Gd on Ta's site in Ta3N5 (space group Cmcm) (on the 4c site with 6 N neighbours at a mean 2.08 Å) was studied in r²SCAN, where its number of unpaired non-4f electrons (q = +2) equals 0.0 and its number of unpaired non-4f electrons (q = +1) equals 1.